DFT results

According to DFT-PBEsol, the (0001) face of rhombohedral Ta2 W5 in R$\bar{3}$m (19.3 Å film) has an electron work function of 4.27 eV.